First-principles data

Q: What does HSE06 give for a Mn(Sc) center in Sc₆MoO₁₂ (R-3) (1 in 18) (remark: doubtful: the result may have an error that comes from the set-up or the analysis)?
A: The ⟨d⟩ from the doped site to its 6 NNs is 2.106 Å.

Q: What does r2SCAN+rVV10 give for a Ba(Hf) center in CdI2-type hafnium(IV) sulfide (1 in 9)?
A: The ⟨d⟩ from the doped site to its 6 NNs is 3.139 Å and the relative variation of the volume per atom is 4.646 %.

Q: What does r2SCAN give for Nb substituting for Sb (site 1 of 2) in Sc4Sb3Se (Cmmm) (1 in 12)?
A: The ⟨d⟩ from the doped site to its 6 NNs is 2.858 Å and the relative variation of the volume per atom is 0.332 %.

Task: estimate the PBEsol result for an Al(Nb) center in potassium metaniobate (KNbO₃) (Pm) (1 in 8).
Answer: ⟨d⟩ from the doped site to its 6 NNs 1.959 Å and relative variation of the volume per atom -2.346 %

Task: estimate the PBEsol result for an Al(Sn) center (site 2 of 2) in SnF₃ (Fm-3m) (1 in 8).
Answer: ⟨d⟩ from the doped site to its 6 NNs 1.861 Å and relative variation of the volume per atom -21.19 %

Q: What does r2SCAN give for a Ge(C) center (next to 3 Mo and 3 Zr) in Zr₂TiMoC₄ (R3m) (1 in 16) (remark: doubtful: the cell, or its vacuum, may be too small for this result)?
A: The ⟨d⟩ from the doped site to its 6 NNs is 2.510 Å.